Computed values

Ti₇Al₆ [R-3m] by LDA => density of states within about 0.4 eV of the Fermi energy 0.876 states/eV per atom
Ta8W [I4/mmm], (100) surface, 19.6 Å film by mBEEF => work function Φ 3.75 eV
In2TeSe [R-3m], neutral Te vacancy, 28-atom cell by PBEsol => density of states within about 0.4 eV of the Fermi energy 0.364 states/eV per atom
TaWSi₄ [C2/m] by rev-vdW-DF2 => density of states within about 0.4 eV of the Fermi energy 0.245 states/eV per atom